Experimentally, bulk GaP (F-43m) has a smallest direct gap of 2.88 eV (0 K, optical absorption). With HSE06@PBE, we obtain for a cubic GaP(1 1 0) slab (thickness t = 11.5 Å) a calculated smallest direct gap of 2.441 eV.
Experimentally, InSb (F-43m) has a = 6.479 Å (cubic) and a density of 5780 kg/m³ (zincblende, 298 K). Calculations on zinc blende InSb with PBE yield a lattice constant a of 6.629 Å, a density of 5.394 g/cm³, a mean distance to the nearest neighbour of 2.870 Å and a shortest distance between two atoms of 2.870 Å.